Relaxed structures from a DFT study of interstitial Ni at the P core of the 90° Shockley partial in GaP (F-43m)

They can include metastable forms and reference structures, such as a clean host or a free molecule. Learned potentials proposed many of the starting structures, and made any amorphous part.

The defect in the dipole's cell (Ga288NiP288), relaxed in r2SCAN:
577
Lattice="18.8726 -18.9398 0.0166 21.1277 18.9398 -0.0294 0 0 15.4207" pbc="T T T"
P 10.551 -9.88 0.009
P 17.268 -9.868 0.007
P 23.928 -9.83 0.007
Ga 19.501 -9.076 0.008
P 19.544 -6.713 0.012
P 26.178 -6.697 0.01
Ga 8.268 -5.884 0.008
Ga 15.098 -5.911 0.004
Ga 21.773 -5.915 0.011
Ga 28.398 -5.935 0.021
P 34.891 -3.702 0.014
P 21.89 -3.554 0.015
P 28.49 -3.571 0.032
P 8.183 -3.52 0.002
P 15.221 -3.548 0.006
Ga 3.663 -2.755 0.002
Ga 17.493 -2.766 0.012
Ga 24.117 -2.749 0.013
P 17.803 -0.415 0.022
P 24.364 -0.389 0.022
Ga 1.059 0.401 0.005
Ga 7.593 0.403 0.014
Ga 20.039 0.398 0.007
Ga 26.578 0.44 0.012
P 34.03 2.661 -0.012
P 20.317 2.752 0.009
P 26.992 2.772 0.021
P 13.809 2.884 -0.003
Ga 16.004 3.6 0.006
Ga 22.555 3.563 0.012
P 16.074 5.939 0.008
P 22.673 5.923 0.004
P 29.386 5.892 0.03
Ga 18.281 6.71 0.001
Ga 24.908 6.717 0.009
Ga 31.653 6.656 -0.015
P 11.672 9.058 -0.011
P 18.304 9.06 0
P 24.95 9.081 -0.003
Ga 13.889 9.801 0.023
Ga 20.51 9.863 -0.008
Ga 27.186 9.873 0.004
P 20.475 12.221 -0.016
P 27.166 12.241 -0.014
Ga 16.079 12.906 -0.001
Ga 22.685 13.02 -0.019
Ga 18.16 16.139 -0.018
P 3.308 -0.399 0.05
Ga 29.29 3.513 0.08
P 13.875 12.138 0.059
Ga 30.719 -2.862 0.182
Ga 13.387 0.587 0.237
P 31.37 -0.592 0.701
Ga 11.146 0.612 1.259
P 33.398 -0.637 1.706
P 11.763 -3.424 1.798
P 10.553 2.848 1.815
P 16.31 -16.18 1.92
Ga 18.526 -15.372 1.929
P 18.42 -13.014 1.93
P 25.044 -12.978 1.917
Ga 13.897 -12.268 1.932
Ga 20.637 -12.221 1.931
P 13.904 -9.877 1.929
P 20.613 -9.861 1.933
P 27.223 -9.849 1.92
Ga 16.149 -9.079 1.937
Ga 22.828 -9.062 1.935
Ga 29.446 -9.127 1.929
Ga 9.438 -9.041 1.942
P 29.446 -6.796 1.936
P 16.194 -6.705 1.944
P 22.865 -6.706 1.936
P 9.453 -6.641 1.929
Ga 18.443 -5.922 1.942
Ga 25.084 -5.924 1.933
Ga 11.71 -5.821 1.876
P 25.179 -3.564 1.931
P 4.83 -3.53 1.937
Ga 33.796 -2.95 1.938
Ga 20.814 -2.755 1.945
Ga 27.396 -2.799 1.935
Ga 14.117 -2.711 1.915
P 27.673 -0.437 1.878
Ga 23.307 0.421 1.944
Ga 37.808 0.406 1.905
P 17.028 2.748 1.937
P 4.075 2.771 1.916
P 23.649 2.771 1.946
Ga 32.808 3.411 1.911
Ga 19.245 3.546 1.941
Ga 6.244 3.615 1.873
Ga 12.717 3.684 1.895
P 32.778 5.822 1.908
P 19.356 5.906 1.932
P 26.026 5.929 1.944
P 12.762 6.006 1.926
Ga 14.984 6.71 1.934
Ga 21.573 6.714 1.932
Ga 8.368 6.755 1.874
P 14.995 9.046 1.946
P 21.614 9.076 1.923
P 28.325 9.08 1.934
Ga 17.202 9.823 1.933
Ga 23.837 9.877 1.924
P 17.177 12.168 1.934
P 23.816 12.242 1.913
Ga 19.365 12.993 1.917
Ga 26.042 13.044 1.915
P 19.269 15.349 1.906
Ga 21.451 16.167 1.901
P 21.155 18.529 1.91
Ga 31.653 -6.064 2.026
P 18.566 -3.558 1.952
Ga 7.062 -2.71 1.965
P 14.59 -0.388 2.004
P 21.074 -0.398 1.956
Ga 4.435 0.418 1.959
Ga 16.804 0.39 1.978
P 30.45 2.663 2.009
Ga 25.918 3.564 1.966
Ga 28.287 6.693 1.967
P 31.624 -3.737 2.13
P 6.732 -0.347 2.055
Ga 29.875 0.346 2.259
P 11.202 -0.337 3.525
Ga 34.359 0.368 3.692
P 12.815 -6.639 3.834
P 28.343 -3.755 3.85
Ga 10.722 -2.661 3.775
P 36.653 -0.421 3.764
Ga 1.101 0.411 3.844
Ga 26.617 0.384 3.786
P 34.046 2.721 3.815
P 13.723 2.774 3.821
P 7.307 2.905 3.837
Ga 36.29 3.544 3.813
Ga 9.504 3.679 3.757
P 9.468 6.01 3.8
Ga 31.67 6.667 3.844
P 20.475 12.21 3.843
P 27.218 12.294 3.839
Ga 22.682 13.013 3.839
P 22.578 15.372 3.829
Ga 18.155 16.161 3.82
P 19.649 -16.171 3.857
Ga 21.85 -15.366 3.86
P 15.063 -13.03 3.855
P 21.743 -13.012 3.86
Ga 17.295 -12.232 3.858
Ga 23.946 -12.22 3.855
P 10.556 -9.873 3.866
P 17.278 -9.867 3.86
P 23.913 -9.869 3.86
Ga 19.508 -9.076 3.861
Ga 26.121 -9.099 3.852
Ga 12.791 -9.036 3.85
P 26.127 -6.761 3.861
P 19.554 -6.714 3.864
Ga 28.35 -6.074 3.861
Ga 15.083 -5.883 3.871
Ga 21.781 -5.914 3.863
Ga 8.338 -5.799 3.864
P 34.882 -3.651 3.873
P 21.903 -3.554 3.864
P 15.177 -3.512 3.883
P 8.352 -3.384 3.863
Ga 3.653 -2.763 3.858
Ga 17.47 -2.75 3.88
Ga 24.131 -2.758 3.859
P 3.333 -0.402 3.858
P 17.793 -0.4 3.94
P 24.394 -0.4 3.852
Ga 13.471 0.408 3.904
Ga 20.042 0.4 3.909
P 27.056 2.725 3.88
P 20.324 2.755 3.871
Ga 15.945 3.535 3.857
Ga 22.56 3.568 3.871
P 16.043 5.891 3.86
P 22.68 5.932 3.861
P 29.415 5.858 3.902
Ga 18.257 6.68 3.858
Ga 24.917 6.733 3.864
Ga 11.676 6.757 3.853
P 18.296 9.033 3.855
P 11.669 9.087 3.859
P 24.969 9.104 3.852
Ga 13.897 9.793 3.88
Ga 20.5 9.85 3.851
Ga 27.21 9.908 3.853
P 13.889 12.123 3.911
Ga 16.073 12.938 3.861
Ga 30.473 -2.923 4.046
Ga 7.647 0.604 4.021
Ga 29.39 3.461 3.951
P 29.899 -0.612 4.576
Ga 10.067 0.615 5.314
P 27.85 -0.587 5.542
P 33.48 -0.472 5.651
Ga 37.76 0.399 5.697
P 10.515 2.874 5.702
Ga 8.373 6.751 5.746
P 19.267 15.362 5.748
P 21.152 18.541 5.73
P 16.301 -16.181 5.776
Ga 18.524 -15.379 5.785
P 18.418 -13.018 5.788
P 25.044 -12.972 5.795
Ga 13.942 -12.222 5.783
Ga 20.636 -12.226 5.79
P 20.609 -9.865 5.791
P 13.926 -9.846 5.775
P 27.225 -9.848 5.782
Ga 16.168 -9.065 5.787
Ga 22.824 -9.069 5.786
Ga 29.442 -9.104 5.807
Ga 9.439 -9.04 5.793
P 29.44 -6.769 5.813
P 16.213 -6.699 5.785
P 22.858 -6.714 5.792
P 9.452 -6.642 5.794
Ga 31.655 -6.051 5.842
Ga 18.46 -5.917 5.792
Ga 25.076 -5.947 5.791
Ga 11.708 -5.829 5.779
P 18.591 -3.557 5.792
P 25.155 -3.593 5.794
P 4.82 -3.544 5.779
P 11.756 -3.431 5.775
Ga 27.371 -2.895 5.768
Ga 20.841 -2.754 5.797
Ga 33.759 -2.841 5.764
Ga 7.048 -2.73 5.778
Ga 14.08 -2.685 5.829
P 6.565 -0.388 5.848
P 21.158 -0.402 5.808
Ga 4.342 0.423 5.791
Ga 23.399 0.416 5.801
P 17.004 2.748 5.793
P 4.072 2.781 5.774
P 23.669 2.772 5.793
Ga 19.232 3.541 5.79
Ga 32.92 3.529 5.783
Ga 6.248 3.624 5.798
Ga 12.741 3.598 5.766
Ga 25.936 3.554 5.783
P 12.748 5.946 5.774
P 19.349 5.902 5.786
P 26.034 5.924 5.786
P 32.839 5.901 5.769
Ga 14.97 6.681 5.789
Ga 21.567 6.712 5.783
Ga 28.288 6.705 5.8
P 14.993 9.02 5.797
P 21.613 9.073 5.778
P 28.325 9.088 5.781
Ga 17.199 9.811 5.78
Ga 23.834 9.874 5.775
P 17.181 12.158 5.772
P 23.813 12.237 5.766
Ga 19.365 13 5.765
Ga 26.038 13.035 5.761
Ga 21.454 16.177 5.753
P 31.628 -3.711 5.895
P 14.346 -0.327 5.948
Ga 16.652 0.399 5.85
P 30.683 2.694 5.885
Ga 31.33 0.391 6.138
P 9.78 -0.392 7.439
Ga 10.418 -2.699 7.627
P 36.77 -0.43 7.649
Ga 34.559 0.355 7.55
P 19.642 -16.173 7.715
Ga 21.843 -15.369 7.722
P 15.068 -13.02 7.715
P 21.748 -13.008 7.718
Ga 17.299 -12.224 7.719
Ga 23.943 -12.18 7.714
P 10.56 -9.862 7.724
P 17.279 -9.857 7.719
P 23.926 -9.831 7.715
Ga 12.803 -9.057 7.707
Ga 19.51 -9.068 7.721
Ga 26.142 -9.054 7.71
P 12.845 -6.676 7.688
P 19.556 -6.704 7.724
P 26.171 -6.701 7.722
Ga 8.272 -5.888 7.724
Ga 15.106 -5.905 7.714
Ga 21.788 -5.908 7.724
Ga 28.391 -5.944 7.74
P 34.873 -3.669 7.666
P 28.456 -3.577 7.738
P 8.188 -3.523 7.727
P 15.23 -3.542 7.711
P 21.919 -3.544 7.727
Ga 17.504 -2.761 7.721
Ga 3.676 -2.75 7.718
Ga 24.156 -2.745 7.726
P 17.823 -0.411 7.719
P 24.573 -0.398 7.668
Ga 1.088 0.406 7.708
Ga 20.06 0.398 7.71
Ga 26.897 0.394 7.657
P 27.104 2.748 7.683
P 34.073 2.7 7.7
P 7.331 2.793 7.707
P 20.321 2.754 7.714
P 13.807 2.887 7.718
Ga 16.002 3.604 7.723
Ga 22.557 3.565 7.708
Ga 36.298 3.553 7.691
Ga 9.485 3.658 7.66
P 16.073 5.941 7.721
P 22.672 5.926 7.709
P 29.422 5.879 7.717
P 9.459 5.991 7.673
Ga 11.672 6.73 7.702
Ga 18.279 6.712 7.713
Ga 24.908 6.718 7.704
Ga 31.675 6.682 7.698
P 11.668 9.065 7.71
P 18.307 9.059 7.709
P 24.952 9.084 7.702
Ga 13.894 9.785 7.72
Ga 20.511 9.867 7.704
Ga 27.185 9.882 7.701
P 13.883 12.118 7.736
P 20.482 12.226 7.695
P 27.167 12.248 7.694
Ga 16.073 12.925 7.686
Ga 22.692 13.026 7.694
P 22.592 15.387 7.681
Ga 18.153 16.142 7.672
P 3.352 -0.39 7.751
Ga 7.593 0.421 7.79
Ga 29.413 3.488 7.755
Ga 30.691 -2.909 7.88
Ga 13.382 0.59 7.957
P 31.317 -0.613 8.332
Ga 11.169 0.597 9.037
P 33.357 -0.64 9.305
P 11.781 -3.436 9.508
P 16.311 -16.183 9.642
Ga 18.528 -15.373 9.647
P 18.422 -13.014 9.646
P 25.038 -12.966 9.629
Ga 13.906 -12.262 9.645
Ga 20.64 -12.219 9.646
P 13.91 -9.872 9.642
P 20.618 -9.858 9.646
P 27.218 -9.84 9.636
Ga 16.154 -9.073 9.649
Ga 22.833 -9.055 9.648
P 9.457 -6.635 9.647
Ga 11.716 -5.826 9.587
Ga 33.788 -2.959 9.601
Ga 14.132 -2.704 9.621
P 21.143 -0.395 9.633
Ga 23.413 0.41 9.593
Ga 37.78 0.4 9.593
P 4.068 2.771 9.632
P 10.549 2.838 9.552
P 17.036 2.752 9.646
P 23.672 2.767 9.622
Ga 32.821 3.426 9.627
Ga 25.938 3.55 9.612
Ga 6.23 3.63 9.613
Ga 19.25 3.551 9.645
Ga 12.713 3.679 9.622
P 32.79 5.833 9.62
P 19.359 5.91 9.641
P 26.035 5.922 9.621
P 12.762 6.003 9.643
Ga 14.983 6.71 9.648
Ga 21.575 6.717 9.638
Ga 28.284 6.721 9.627
Ga 8.363 6.764 9.598
P 21.616 9.079 9.633
P 28.324 9.1 9.624
Ga 17.2 9.826 9.634
Ga 23.839 9.879 9.63
P 17.173 12.172 9.62
P 23.818 12.244 9.624
Ga 19.362 12.997 9.62
Ga 26.044 13.049 9.628
P 19.262 15.354 9.601
Ga 21.447 16.17 9.603
P 21.142 18.532 9.595
Ga 29.436 -9.115 9.653
Ga 9.441 -9.033 9.655
P 29.436 -6.779 9.664
P 16.201 -6.699 9.655
P 22.877 -6.697 9.651
Ga 31.665 -6.123 9.7
Ga 18.451 -5.916 9.653
Ga 25.097 -5.908 9.651
P 18.582 -3.551 9.659
P 4.835 -3.525 9.655
P 25.21 -3.546 9.656
Ga 27.435 -2.774 9.676
Ga 7.064 -2.687 9.691
Ga 20.836 -2.749 9.652
P 14.631 -0.387 9.694
P 27.793 -0.417 9.673
Ga 4.454 0.417 9.688
Ga 16.829 0.391 9.671
P 30.468 2.712 9.738
P 14.994 9.047 9.654
P 31.654 -3.816 9.768
P 6.735 -0.329 9.815
Ga 30.014 0.394 9.992
P 11.323 -0.355 11.242
Ga 34.286 0.302 11.419
P 12.817 -6.642 11.547
P 34.887 -3.674 11.539
Ga 10.756 -2.649 11.482
P 36.629 -0.429 11.453
Ga 1.077 0.406 11.544
Ga 26.627 0.438 11.534
P 34.004 2.662 11.533
P 13.74 2.763 11.532
Ga 36.257 3.513 11.536
Ga 9.471 3.674 11.492
P 9.464 6.009 11.512
P 27.222 12.299 11.549
Ga 16.073 12.924 11.55
Ga 22.676 13.012 11.548
P 22.565 15.371 11.536
Ga 18.151 16.159 11.518
P 19.644 -16.173 11.572
Ga 21.845 -15.366 11.577
P 15.044 -13.054 11.569
P 21.745 -13.009 11.573
Ga 17.281 -12.245 11.572
Ga 23.947 -12.205 11.57
P 10.558 -9.875 11.579
P 17.272 -9.876 11.572
P 23.922 -9.851 11.573
Ga 19.505 -9.078 11.574
Ga 26.13 -9.067 11.569
Ga 12.79 -9.039 11.564
P 19.556 -6.714 11.576
P 26.152 -6.721 11.581
Ga 28.368 -5.987 11.596
Ga 15.083 -5.882 11.58
Ga 21.785 -5.909 11.577
Ga 8.341 -5.777 11.579
P 28.413 -3.642 11.606
P 15.182 -3.51 11.592
P 21.916 -3.548 11.579
P 8.364 -3.36 11.582
Ga 3.64 -2.762 11.569
Ga 17.475 -2.747 11.583
Ga 24.149 -2.746 11.583
P 3.304 -0.403 11.562
P 17.815 -0.399 11.633
P 24.407 -0.387 11.556
Ga 13.53 0.387 11.606
Ga 20.068 0.398 11.584
P 20.335 2.755 11.568
P 27.012 2.781 11.568
P 7.278 2.896 11.55
Ga 15.95 3.539 11.567
Ga 22.573 3.561 11.559
Ga 29.292 3.596 11.598
P 16.046 5.896 11.573
P 22.687 5.927 11.56
P 29.384 5.948 11.574
Ga 18.259 6.685 11.567
Ga 24.925 6.726 11.554
Ga 31.666 6.664 11.555
Ga 11.671 6.755 11.567
P 18.292 9.04 11.562
P 11.669 9.086 11.57
P 24.973 9.099 11.553
Ga 13.897 9.791 11.591
Ga 20.499 9.851 11.56
Ga 27.212 9.911 11.557
P 13.888 12.117 11.616
P 20.467 12.211 11.551
Ga 30.615 -2.949 11.683
Ga 7.732 0.592 11.805
P 30.995 -0.663 11.851
Ga 9.947 0.588 12.865
Ga 37.735 0.381 13.406
P 10.52 2.83 13.393
P 21.133 18.538 13.436
P 16.287 -16.195 13.489
Ga 18.511 -15.386 13.496
P 18.413 -13.023 13.5
P 25.039 -12.968 13.507
Ga 13.889 -12.279 13.494
Ga 20.633 -12.225 13.501
P 13.902 -9.885 13.487
P 20.612 -9.862 13.502
P 27.225 -9.843 13.491
Ga 16.148 -9.087 13.496
Ga 22.829 -9.057 13.499
Ga 29.44 -9.098 13.512
Ga 9.437 -9.038 13.504
P 29.449 -6.762 13.522
P 16.2 -6.714 13.495
P 22.87 -6.698 13.506
P 9.452 -6.64 13.503
Ga 18.448 -5.926 13.5
Ga 25.09 -5.906 13.509
Ga 11.708 -5.826 13.49
P 4.809 -3.553 13.487
P 18.578 -3.563 13.501
P 25.202 -3.544 13.519
P 11.762 -3.433 13.49
Ga 33.85 -2.917 13.494
Ga 20.826 -2.759 13.501
Ga 27.428 -2.766 13.53
Ga 7.023 -2.699 13.485
Ga 14.083 -2.686 13.539
P 33.659 -0.591 13.465
P 6.479 -0.383 13.547
P 21.122 -0.404 13.509
P 27.587 -0.39 13.512
Ga 4.295 0.407 13.516
Ga 23.35 0.421 13.494
Ga 29.713 0.525 13.473
P 17.016 2.748 13.499
P 4.061 2.773 13.489
P 23.648 2.774 13.5
P 30.39 2.764 13.533
Ga 32.795 3.368 13.486
Ga 19.243 3.539 13.494
Ga 6.234 3.626 13.492
Ga 12.722 3.582 13.463
Ga 25.902 3.578 13.5
P 32.774 5.797 13.479
P 12.752 5.934 13.477
P 19.355 5.901 13.494
P 26.021 5.94 13.496
Ga 14.967 6.686 13.501
Ga 21.575 6.705 13.489
Ga 28.272 6.722 13.516
Ga 8.368 6.754 13.451
P 14.988 9.029 13.516
P 21.613 9.068 13.485
P 28.319 9.1 13.495
Ga 17.196 9.814 13.49
Ga 23.836 9.865 13.482
P 17.171 12.161 13.482
P 23.808 12.228 13.473
Ga 19.356 12.999 13.476
Ga 26.032 13.029 13.471
P 19.251 15.361 13.458
Ga 21.439 16.174 13.461
Ga 31.667 -6.054 13.564
P 31.674 -3.727 13.616
Ga 16.674 0.397 13.555
P 14.378 -0.333 13.662
Ni 31.571 -0.692 13.975
P 9.789 -0.375 15.066
Ga 10.406 -2.67 15.325
Ga 9.488 3.647 15.326
P 19.637 -16.176 15.425
Ga 21.839 -15.37 15.425
P 15.049 -13.037 15.423
P 21.747 -13.008 15.428
Ga 17.284 -12.235 15.426
Ga 23.943 -12.18 15.423
Ga 12.791 -9.068 15.416
Ga 26.143 -9.051 15.418
P 12.838 -6.682 15.4
P 36.809 -0.434 15.395
Ga 34.593 0.334 15.362
P 7.334 2.782 15.393
Ga 36.259 3.536 15.391
P 9.46 5.983 15.37
Ga 11.673 6.724 15.398
P 22.58 15.38 15.39
